With DFT (PBEsol), we obtain for InAl2Cu3O6 (C2/m, no. 12) a mean distance from Al to its 6 nearest neighbours of 1.930 Å and a mean distance from In to its 6 nearest neighbours of 2.158 Å.